Computed values

Crystal  Symmetry  Case  Method  Atomic volume [Å³/atom]
SnHgCu2Se2S2  Fmm2  (001)-plane biaxial strain: -0.8%  r2SCAN meta-GGA  23